{"compound": "A-type lanthanum oxide", "system": "Si incorporated on the La sublattice neighboring a H interstitial (Si_La–H_i), charge +1, spin 1/2, about C1 symmetry, nucleus: La with 7 O at 2.32 to 2.86 Å, 3.79 Å from the atom with the most spin", "method": "r2SCAN on HSE06 geometries", "remark": "this charge is never the stable one; probably depends on the cell's size", "net spin within the atom's Voronoi cell [electrons]": 0.119}
{"compound": "HfO2", "space_group": "Pca21", "system": "N on O's site next to N on O's site, charge -1, spin 1/2, on the O site with 3 Hf at a mean 2.10 Å and the O site with 4 Hf at a mean 2.18 Å, about C1 symmetry, nucleus: Hf with 6 O at 2.02 to 2.24 Å and 1 N at 2.17 Å, 2.17 Å from the atom with the most spin", "method": "r2SCAN on HSE06 geometries", "remark": "this charge is never the stable one; the electron may be partly the host's own", "net spin within the atom's Voronoi cell [electrons]": -0.004}
{"compound": "4H-silicon carbide", "system": "Hg incorporated on the Si sublattice (HgSi), 4H polytype, charge +1, spin 3/2, on the hexagonal site of Si, about C3v symmetry, nucleus: Si with 4 C at 1.86 to 1.89 Å, 1.86 Å from the atom with the most spin, mean of 6 alike", "method": "DD-PBE0 on HSE06 geometries", "net spin within the atom's Voronoi cell [electrons]": 0.011}
{"compound": "diamond cubic Si", "space_group": "Fd-3m", "system": "S on Si's site next to interstitial Ni, charge +1, spin 1/2, about C1 symmetry, nucleus: Si with 4 Si at 2.35 to 2.36 Å, 4.64 Å from the atom with the most spin", "method": "r2SCAN on HSE06 geometries", "net spin within the atom's Voronoi cell [electrons]": 0.027}
{"compound": "tetragonal rutile tin dioxide", "system": "Ga incorporated on the Sn sublattice neighboring a H interstitial (Ga_Sn–H_i), charge +1, spin 1/2, about C1 symmetry, nucleus: Sn with 6 O at 2.06 to 2.08 Å, 4.67 Å from the atom with the most spin", "method": "PBEsol on HSE06 geometries", "net spin within the atom's Voronoi cell [electrons]": -0.001}
{"compound": "monoclinic ZrO2", "space_group": "P21/c", "system": "Nb on Zr's site next to Sr on Zr's site, charge -2, spin 1/2, about C1 symmetry, nucleus: O with 3 Zr at 2.07 to 2.34 Å and 1 Nb at 2.29 Å, 2.29 Å from the atom with the most spin", "method": "r2SCAN on HSE06 geometries", "net spin within the atom's Voronoi cell [electrons]": 0.028}
{"compound": "zinc-blende SiGe", "space_group": "F-43m", "system": "Ni on Si's site, an ordered alloy, charge -2, spin 1, about C3v symmetry, nucleus: Ge with 1 Ni at 2.33 Å and 3 Si at 2.37 Å, 2.33 Å from the atom with the most spin", "method": "HSE06", "net spin within the atom's Voronoi cell [electrons]": 0.000, "PAW-sphere s spin population of the atom [electrons]": -0.004, "p-projected spin magnetization within the atom's PAW sphere [electrons]": -0.011, "integrated d spin density inside the atomic PAW sphere [electrons]": 0.007}
{"compound": "beta-silicon nitride", "system": "C incorporated on the Si sublattice neighboring Ge incorporated on the Si sublattice (CSi–GeSi), charge +1, spin 1/2, about C1 symmetry, nucleus: Si with 4 N at 1.72 to 1.74 Å, 3.34 Å from the atom with the most spin", "method": "DD-PBE0 on HSE06 geometries", "net spin within the atom's Voronoi cell [electrons]": 0.001}